Computed values

formula & space group & theory & magnetic moment [μB/atom] \\
\hline
ordered Mg₀.₅Cd₀.₅Se₀.₂₅S₀.₇₅ & No. 115 & r²SCAN & 0.00 \\